Calculated properties

* clean Si(001)-(2×1) with one Sn substituted at the closest like top-layer site that is not bonded to the reaction site, reaction Si2H6(g) → Si2H5* + H* (dissociative adsorption) at the two atoms of one dimer (bare Si and bare Si), 2.36 nm² simulation cell: HSE06-D3(BJ)//r2SCAN+rVV10 (remark: r2SCAN+rVV10 missed its lab check on barriers) activation barrier (from the adsorbed state) 0.26 eV, transition-state energy (relative to the separated reactants) -0.57 eV, reverse barrier 2.07 eV, overall barrier (largest rise from any state to a later one) 0.26 eV